Simulation summary

MnPt11Ge24 (#10) | GGA-PBEsol | shear modulus 57 GPa | Young's modulus 149 GPa
Co2Sn13 (#2) | r2SCAN+rVV10 | shear modulus 25 GPa | Young's modulus 65 GPa
Pd2Cu3 (#123) | r²SCAN | shear modulus 49 GPa | Young's modulus 133 GPa
CuTaF6 (#148) | r2SCAN+rVV10 | shear modulus 12 GPa | Young's modulus 30 GPa